At the r²SCAN+rVV10 level, a bilayer of GaSe-type GaInS2 (S-In-Ga-S from the bottom) on ZrS2 with its upper layer shifted 1/6 of the cell's long diagonal from AbC CbbC stacking (sites lettered from the bottom, anions in capitals, strained to a common lattice, AbC AccA is at 1/3) (remark: not checked against measurements) shows an energy relative to AbC AccA stacking of 43.99 meV per unit cell, a perpendicular distance between facing atomic planes of neighbouring layers of 3.370 Å and an electrostatic potential step Δφ across the slab (vacuum above minus below) of 475.1 mV.
At the r²SCAN+rVV10 level, a bilayer of GaSe-type Ga2SSe (Se-Ga-Ga-S from the bottom) on PtSe2 in AbC CbbC stacking (sites lettered from the bottom, anions in capitals, strained to a common lattice) (remark: not checked against measurements) shows an energy relative to AbC AccA stacking of 72.77 meV per unit cell, a perpendicular distance between facing atomic planes of neighbouring layers of 3.891 Å and an electrostatic potential step Δφ across the slab (vacuum above minus below) of -154.1 mV.
According to r²SCAN+rVV10, an antiparallel bilayer of GaSe-type AlSe on ZrS2 midway between AbC AccA and AbC BaaB stacking (sites lettered from the bottom, anions in capitals, strained to a common lattice) (remark: not checked against measurements) has an energy relative to AbC AccA stacking of 17.80 meV per unit cell, a perpendicular distance between facing atomic planes of neighbouring layers of 3.294 Å and an electrostatic potential step Δφ across the slab (vacuum above minus below) of 75.5 mV.